Calculated properties

Cu2P (space group Fm-3m), (111) surface, 12.5 Å film by r²SCAN+D3(BJ) => workfunction 4.7 eV
N1 Rh1 Zr3, slab cut parallel to the (110) plane, thickness t ≈ 9 Å (ordered-cell indices), Hf substitution at the outermost Zr sites by DFT (PBEsol) => workfunction 3.5 eV
C1 Sn1 Ta1 Zr1 (space group P-3m1), (10-10)-oriented surface, 11.4 Å thick film by r²SCAN+D3(BJ) => workfunction 3.7 eV
Ag3 In3 Mg1, slab cut parallel to the (0001) plane, ~11 Å thick, indexed on the ordered crystal's axes by HSE12+SOC (remark: doubtful: this k-mesh is coarse for a metal) => workfunction 3.9 eV
Nb2MoCo (space group P4/mmm), (110) surface, 8.9 Å film by SCAN+rVV10 (remark: doubtful) => workfunction 4.7 eV
Sc3ZnAl3Ge2 (space group P-62m), (10-10) surface, 17.6 Å film by r2SCAN meta-GGA => workfunction 3.4 eV
Al1 Ba1 Ge1 Zn2 (space group I4mm), (100)-oriented surface, 6.7 Å thick film by DFT-LDA => workfunction 3.1 eV
Mn1 Ta1 (space group Pm-3m), (110)-oriented surface, 12.8 Å thick film by DFT (PBEsol) => workfunction 4.7 eV
Al1 Mg1 Pt2 (space group I4/mmm), (100)-oriented surface, 4.1 Å thick film by vdW-DF3-opt2 (remark: doubtful) => workfunction 4.3 eV
ordered W0.5Mo0.5Se0.5Te1.5, Bi atom occupying a Te lattice site (site 1 of 3) in a sheet, 1/18 substitution by HSE06 hybrid DFT (remark: doubtful: the k-mesh, or the interpolation on it, may be too coarse) => workfunction 5.2 eV
Hf3 In2 Pd1 Pt2 Zn1, slab cut parallel to the (010) plane, film thickness ca. 13 Å, Miller–Bravais indices {10-10} in the hexagonal parent, Tl substitution at the outermost In positions by DFT (PBEsol) => workfunction 4.3 eV
Co2 Ni1 V1 (space group R-3m), (0001)-oriented surface, 17.9 Å thick film by r2SCAN meta-GGA (remark: doubtful) => workfunction 5.1 eV